Calculated properties

a-GaZnO (Ga:Zn = 5:1), Ga atom (bonded to 4 O at 1.83 to 1.90 Å) (the highest in coupling of 3 such), pristine structure from quench run 7
functional: DFT (r2SCAN)
remark: such values missed their lab check; a learned potential made the glass
⁷¹Ga C_Q: 19.9 MHz
electric-field-gradient (EFG) asymmetry η: 0.43

amorphous In-Ga oxide (In:Ga = 1:2), Ga atom (bonded to 4 O; 3.64 Å from the defect) at an O vacancy (charge 0; the missing O was bonded to 1 In and 2 Ga; nearest metals Ga at 1.2 Å, In at 2.2 Å, Ga at 2.6 Å, Ga at 2.8 Å and Ga at 3.5 Å)
functional: HSE06 on r2SCAN geometries
remark: such values missed their lab check; a learned potential made the glass
⁷¹Ga C_Q: -21.6 MHz

amorphous Ga-Zn oxide (Ga:Zn = 1:1), Ga atom (bonded to 4 O; 3.01 Å from the defect) at interstitial H (charge -1; as a hydroxyl; nearest metals Zn at 2.4 Å, Ga at 2.5 Å, Ga at 2.6 Å, Zn at 2.7 Å and Ga at 3.0 Å)
functional: HSE06 on r2SCAN geometries
remark: such values missed their lab check; a learned potential made the glass; metals trap two of the electrons; includes a lasting rearrangement of the glass
⁷¹Ga C_Q: -21.7 MHz

a-GaZnO (Ga:Zn = 1:2), Ga atom (neighbours O at 1.89, 1.96, 1.98 and 2.08 Å; H at 1.63 Å; nearest metal Ga at 2.96 Å; 1.63 Å from the defect) at an O vacancy with one H 3.9 Å away (charge -1; as H on metal; the missing O was bonded to 1 Ga and 3 Zn; the metals nearest to the vacant site are Zn at 1.5 Å, Zn at 1.6 Å, Zn at 1.8 Å, Zn at 2.0 Å and Zn at 3.3 Å)
functional: HSE06 on r2SCAN geometries
remark: such values missed their lab check; a learned potential made the glass; metals trap two of the electrons, and in HSE06 such forms are almost never as stable as charge +1
⁷¹Ga C_Q: -26.1 MHz
electric-field-gradient (EFG) asymmetry η: 0.62

amorphous In-Ga-Zn oxide (In:Ga:Zn = 1:3:6), Ga atom (bonded to 4 O; 3.40 Å from the defect) at an O vacancy holding one H (charge -1; as H on metal; the missing O was bonded to 2 Ga and 2 Zn; nearest metals Zn at 1.8 Å, Zn at 2.2 Å, Ga at 2.7 Å, Ga at 3.1 Å and Ga at 3.4 Å)
functional: HSE06 on r2SCAN geometries
remark: such values missed their lab check; a learned potential made the glass; it may ionize in a larger cell; metals trap two of the electrons, and in HSE06 such forms are almost never as stable as charge +1
⁷¹Ga C_Q: -21.8 MHz

amorphous InGaZnO4, Ga atom (bonded to 4 O; 3.96 Å from the defect) at an O vacancy with one H 3.4 Å away (charge -1; as H on metal; the missing O was bonded to 3 In and 1 Ga; the metals nearest to the vacant site are Ga at 1.5 Å, Zn at 1.9 Å, Ga at 2.2 Å, Zn at 3.2 Å and Ga at 3.3 Å)
functional: HSE06 on r2SCAN geometries
remark: such values missed their lab check; a learned potential made the glass; metals trap two of the electrons, and in HSE06 such forms are almost never as stable as charge +1
⁷¹Ga C_Q: -14.9 MHz

a-In–Ga–Zn–O with cation ratio In:Ga:Zn = 2:3:1, Ga atom (bonded to 4 O; 3.96 Å from the defect) at interstitial H (charge -1; as a hydroxyl; nearest metals Ga at 2.4 Å, Ga at 2.5 Å, In at 2.6 Å, Ga at 2.7 Å and In at 2.9 Å)
functional: HSE06 on r2SCAN geometries
remark: such values missed their lab check; a learned potential made the glass; it may ionize in a larger cell; metals trap two of the electrons, and in HSE06 such forms are almost never as stable as charge +1
⁷¹Ga C_Q: 14.3 MHz

a-InGaO (In:Ga = 1:5), Ga atom (bonded to 4 O; 3.19 Å from the defect) at an O vacancy with one H 2.8 Å away (charge -1; as H on metal; the missing O was bonded to 3 Ga; the metals nearest to the vacant site are Ga at 1.5 Å, Ga at 1.7 Å, Ga at 2.2 Å, Ga at 3.2 Å and Ga at 3.3 Å)
functional: DFT (r2SCAN)
remark: such values missed their lab check; a learned potential made the glass; metals trap two of the electrons, and in HSE06 such forms are almost never as stable as charge +1
⁷¹Ga C_Q: -16.0 MHz
electric-field-gradient (EFG) asymmetry η: 0.53

amorphous form of Ga₂O₃, Ga atom (neighbours O at 1.81, 1.85, 1.87 and 1.88 Å; nearest metal Ga at 2.81 Å; 2.11 Å from the defect) at an O vacancy (charge +2; the missing O was bonded to 3 Ga; nearest metals Ga at 2.1 Å, Ga at 2.2 Å, Ga at 3.0 Å, Ga at 3.1 Å and Ga at 3.3 Å)
functional: DFT (r2SCAN)
remark: such values missed their lab check; a learned potential made the glass
⁷¹Ga C_Q: -17.1 MHz
electric-field-gradient (EFG) asymmetry η: 0.82

a-In–Ga–Zn–O with cation ratio In:Ga:Zn = 1:4:1, Ga atom (bonded to 4 O and 1 H; to 5 O without the defect; 1.77 Å from the defect) at an O vacancy holding two H (charge 0; as two H on metals; the missing O was bonded to 1 In, 1 Ga and 1 Zn; nearest metals Zn at 2.1 Å, Ga at 2.2 Å, In at 2.6 Å, Ga at 2.8 Å and Zn at 3.1 Å)
functional: DFT (r2SCAN)
remark: such values missed their lab check; a learned potential made the glass
⁷¹Ga C_Q: 11.1 MHz
electric-field-gradient (EFG) asymmetry η: 0.72

a-In–Ga–Zn–O with cation ratio In:Ga:Zn = 3:2:1, Ga atom (bonded to 4 O; 3.91 Å from the defect) at an O vacancy holding one H (charge +1; as H on metal; the missing O was bonded to 1 In and 2 Ga; nearest metals Ga at 1.7 Å, Ga at 2.1 Å, In at 2.5 Å, Ga at 3.0 Å and Zn at 3.6 Å)
functional: LAK on r2SCAN geometries
remark: such values missed their lab check; a learned potential made the glass; the sign means little, as η is near 1
⁷¹Ga C_Q: 20.9 MHz

a-GaZnO (Ga:Zn = 2:1), Ga atom (bonded to 4 O at 1.81 to 1.91 Å) (the lower in coupling of 2 such), pristine structure from quench run 7
functional: HSE06 on r2SCAN geometries
remark: such values missed their lab check; a learned potential made the glass
⁷¹Ga C_Q: -22.6 MHz

a-In–Ga–Zn–O with cation ratio In:Ga:Zn = 1:3:2, Ga atom (bonded to 4 O; 3.75 Å from the defect) at an O vacancy holding one H (charge -1; as H on metal; the missing O was bonded to 2 Ga and 1 Zn; nearest metals Ga at 1.6 Å, Zn at 1.7 Å, Ga at 1.9 Å, Ga at 2.9 Å and Zn at 3.4 Å)
functional: HSE06 on r2SCAN geometries
remark: such values missed their lab check; a learned potential made the glass; it may ionize in a larger cell; metals trap two of the electrons, and in HSE06 such forms are almost never as stable as charge +1
⁷¹Ga C_Q: 21.5 MHz

amorphous In-Ga oxide (In:Ga = 3:1), Ga atom (bonded to 4 O; to 5 O without the defect; 3.92 Å from the defect) at interstitial H (charge -1; as a hydroxyl; nearest metals Ga at 2.4 Å, In at 2.6 Å, In at 2.7 Å, In at 2.8 Å and In at 2.9 Å)
functional: HSE06 on r2SCAN geometries
remark: such values missed their lab check; a learned potential made the glass; metals trap two of the electrons, and in HSE06 such forms are almost never as stable as charge +1; includes a lasting rearrangement of the glass; the sign means little, as η is near 1
⁷¹Ga C_Q: 20.1 MHz

a-In–Ga–Zn–O with cation ratio In:Ga:Zn = 1:2:1, Ga atom (bonded to 4 O; 3.43 Å from the defect) at an O vacancy with one H 3.3 Å away (charge -1; as H on metal; the missing O was bonded to 2 Ga and 1 Zn; the metals nearest to the vacant site are In at 1.5 Å, Ga at 1.8 Å, Zn at 2.1 Å, In at 3.2 Å and Ga at 3.3 Å)
functional: LAK on r2SCAN geometries
remark: such values missed their lab check; a learned potential made the glass; metals trap two of the electrons, and in HSE06 such forms are almost never as stable as charge +1
⁷¹Ga C_Q: -19.6 MHz

a-In–Ga–Zn–O with cation ratio In:Ga:Zn = 3:1:1, Ga atom (bonded to 4 O at 1.78 to 1.88 Å), pristine structure from quench run 6
functional: HSE06 on r2SCAN geometries
remark: such values missed their lab check; a learned potential made the glass
⁷¹Ga C_Q: 13.4 MHz